Computed values

With r²SCAN, we obtain for cubic cobalt monoxide (Fm-3m, #225) (remark: not the ground state) a formation energy from the elements of -0.96 eV/atom. As measured, it has a formation enthalpy of -237.9 kJ/mol.
With LDA, we obtain for ordered Cd0.5Zn0.5S (P3m1, #156) ((0001) biaxial strain, ε = -3%) an energy relative to the unstrained structure of 15.34 meV per atom and an avg. in-plane stress (+ = tension) of -3.881 GPa.